DFT results

compound, space group, functional, result
MgCu6La4S10, P-1, DFT-HSE06, computed VBM–CBM gap 2.5 eV
TlReCl4, P-1, r²SCAN+rVV10, magnetization M 0.0 μB per atom
Rh2CrSb, I4/mmm, DFT-r2SCAN, distance between the nearest rhodium and chromium atoms 2.74 Å; distance between the nearest rhodium and antimony atoms 2.74 Å
MoVSc2O6, R3, r²SCAN+U, energy offset ΔE to the next same-spin valence band 0.00 eV
Ca2GaTaO6, C2/m, DFT-r2SCAN, "computed smallest direct band-gap energy E_g,dir 4.62 eV; computed band gap including spin-orbit coupling 4.59 eV"
Au3Pt2La2, C2/m, DFT-r2SCAN, ε_2^inter(0.5 eV) 51; ε_2^inter(0.75 eV) 34; ε_2^inter(1 eV) 28; ε_2^inter(1.25 eV) 20; ε_2^inter(1.5 eV) 19; ε_2^inter(2 eV) 13
TaSi, Immm, DFT-r2SCAN, shortest Si–Si bond length 2.38 Å; distance between the nearest tantalum and silicon atoms 2.62 Å
TiCrNi6, P-6m2, DFT-r2SCAN, Ti-3d N(E_F) per eV per Ti atom 0.17; Cr-3d N(E_F) per eV per Cr atom 2.09; Ni-3d N(E_F) per eV per Ni atom 0.79